Q: What does r2SCAN give for Ti5Ru6Sn in Immm?
A: The elastic modulus c44 is 103 GPa, the elastic modulus c55 is 147 GPa and the elastic modulus c66 is 105 GPa.